First-principles data

fluorinated m-HfO2(-111) at a coverage of 18.3 F atoms nm⁻², surface Hf atom (bonded to 5 F and 2 O, and to N of the adsorbate; 1.0 Å below the adsorbate-free surface's top heavy atom) beside intact adsorbed Hf(NMe2)4, coverage 0.76 per nm²
functional: r2SCAN ΔSCF on r2SCAN+rVV10 geometries
remark: its lab check passed, but had no case like this; the surface is metastable, as it has a lower form; its calibration, in a metal, may not carry over; a bond of the surface opens; less sure, as electrons probably drifted into a level that the hole pulls down; less sure for a transition metal in a compound
core-level Hf 4f7/2 binding energy (from the vacuum level of the adsorbate-free surface, calibrated to one measured line): 25.22 eV

reaction Al(Cp)* → Al* + (Cp)* on Al-terminated Al3Ti(110)
functional: harmonic transition-state theory on r2SCAN+rVV10//rev-vdW-DF2
remark: the same calculation in rev-vdW-DF2 missed its lab check on barriers
log10 of the forward rate constant in s⁻¹ (200 °C): 2.5
log10 of the forward rate constant in s⁻¹ (300 °C): 4.3
log10 of the forward rate constant in s⁻¹ (400 °C): 5.5
log10 of the backward rate constant in s⁻¹ (300 °C, per site at unit coverages): 9.1
log10 of the reaction probability per collision from the gas (300 °C): 0.0